compound	space group	case	method	density of electronic states g(E) within roughly 0.2 eV on either side of the Fermi level [states/eV per atom]
orthorhombic Ag5Sn intermetallic	Cmmm	-	LDA (VWN)	0.296
monoclinic TaHfS2Se2	Cm	-	LDA	0.362
tetragonal TiTaCo2 intermetallic	P4/mmm	(110) face, slab thickness = 4.0 Å	r²SCAN	0.977
hexagonal Y3CuAl5 intermetallic	P-62m	(10-10) face, slab thickness = 6.0 Å	r²SCAN	0.777